CdCl₆CsIn in #149 by optPBE-vdW => lowest optical phonon frequency at Γ (imaginary shown as negative) 39.91 cm⁻¹
Cd₃Pb₂Se₅ in #44 by PET-OMAD-S (machine-learned potential) => lowest optical phonon frequency at Γ (imaginary shown as negative) 15.11 cm⁻¹
C₇H₁₁NO₄ in #4, pressure: 1 GPa by r²SCAN+D3(BJ) => lowest optical phonon frequency at Γ (imaginary shown as negative) 42.66 cm⁻¹
AuS₃SrY in #63 by GGA-PBEsol => lowest optical phonon frequency at Γ (imaginary shown as negative) 24.11 cm⁻¹
F₄HK₅ in #166 by PET-MAD-S 1.6 (machine-learned potential) => lowest optical phonon frequency at Γ (imaginary shown as negative) 59.72 cm⁻¹
FeGe₂SeTe₂ in #12 by MACE-MPA-0 (machine-learned potential) => lowest optical phonon frequency at Γ (imaginary shown as negative) -120.9 cm⁻¹
YRu2GeSi in I4mm by SevenNet-0 (machine-learned potential) => lowest optical phonon frequency at Γ (imaginary shown as negative) 86.55 cm⁻¹
Al₃CuNi₄ in #47 by GGA-PBEsol (remark: doubtful: it relaxed to a cell whose proportions differ from the given one's by over 8%) => lowest optical phonon frequency at Γ (imaginary shown as negative) 115.4 cm⁻¹
Ga₁₂Zr in #225 by HSE06 => lowest optical phonon frequency at Γ (imaginary shown as negative) -83.96 cm⁻¹
Cd₃Ru₂Y in #191 by GGA-PBEsol => lowest optical phonon frequency at Γ (imaginary shown as negative) -27.52 cm⁻¹
Au₃CoNi₁₂ in #123 by EAM (force field) => lowest optical phonon frequency at Γ (imaginary shown as negative) 56.91 cm⁻¹
GePbPt₂Sr in #129 by PET-OMAD-S (machine-learned potential) => lowest optical phonon frequency at Γ (imaginary shown as negative) -43.40 cm⁻¹
ordered Sn₀.₁₈₇₅Ge₀.₇₅Si₀.₀₆₂₅ in #160 by GGA-PBEsol => lowest optical phonon frequency at Γ (imaginary shown as negative) 27.63 cm⁻¹
In3GaAs2Sb2 in Pmm2 by GGA-PBEsol => lowest optical phonon frequency at Γ (imaginary shown as negative) 30.13 cm⁻¹
ordered SrHgIn₀.₅Ga₂.₅ in #5 by GGA-PBEsol => lowest optical phonon frequency at Γ (imaginary shown as negative) 38.68 cm⁻¹
AuCaGaZn₂ in #107 by GGA-PBEsol => lowest optical phonon frequency at Γ (imaginary shown as negative) 67.70 cm⁻¹